Calculated properties

crystal  space group  theory  incompressibility [GPa]  lab value
Pt3Se2S6  P1  GGA-PBEsol  80  -
K2YO6Br  Fm-3m  GGA-PBEsol  123  -
BaCa3O4  P4/mmm  GGA-PBEsol  96  -
Nb6RuAlC4  P-6m2  PET-MAD-S 1.6 (machine-learned potential)  211  -
TaRhNi2  P4/mmm  r2SCAN meta-GGA  254  -
YO2  C2/m  r2SCAN meta-GGA  151  -
W4C3  Cmmm  GGA-PBEsol  380  -
Ta2Mo  P4/nmm  HSE06 hybrid DFT  226  -
2H-GaSb  -  PET-OMAD-S (machine-learned potential)  48  GaSb (beta-Sn type): bulk modulus 58.8 GPa (high-pressure phase, extrapolated to zero pressure, EDXD)
MoGeSi  I4mm  MACE-MPA-0 (machine-learned potential)  189  -
MgBeCu2F8  P-1  HISS  81  -
Mg2PtGaO6  R3  HSE06 hybrid DFT  197  -
Ba5SrZrO8  Immm  SevenNet-0 (machine-learned potential)  71  -
Zn2Cd2SeTe3  Amm2  PET-MAD-S 1.6 (machine-learned potential)  44  -
LiNa2BiBr6  R3  PET-MAD-S 1.6 (machine-learned potential)  12  -
LiGaSe2  P-4m2  PET-MAD-S 1.6 (machine-learned potential)  40  -
BaTlO6I  P312  GGA-PBEsol  77  -
AuAgSn  F-43m  DFT-LDA  102  -
Ba3SrSn8  Pmn21  r2SCAN meta-GGA  26  -
AgAlTe2  I-42d  r2SCAN meta-GGA  47  -
SrAgO2  P4/mmm  HSE06 hybrid DFT  102  -
Ag2ZnSiSe4  Pmn21  GGA-PBEsol  59  -
Mg3TiRh4  R-3m  PET-MAD-S 1.6 (machine-learned potential)  139  -
Ba5Sb2OTe  P4/mmm  GGA-PBEsol  36  -
Pt2Pd2CoNi3  C2/m  EAM (force field)  204  -
GaAl3P3Sb  P3m1  rev-vdW-DF2  69  -
Cu2InGaSe3S  P1  GGA-PBEsol  70  -
CdSnO3  R-3c  GGA-PBEsol  171  CdSnO3 (phase not stated): bulk modulus 185 GPa
Al5Ge3  P1  GGA-PBEsol  56  -
RbGaGeBrCl5  P1  GGA-PBEsol  15  -
Ti3Pt3SnSi2  Imm2  GGA-PBEsol  168  -
Y4AgZn  P4/mmm  HSE06 hybrid DFT  52  -